Computed values

ilmenite-type magnesium metasilicate, ε$_{biax}$ = +3% in the (11$\bar{2}$0) plane, all other strains zero / rigid-ion Morse (force field) / strain energy: 19.56 meV per atom / average in-plane stress (tensile positive): 10.01 GPa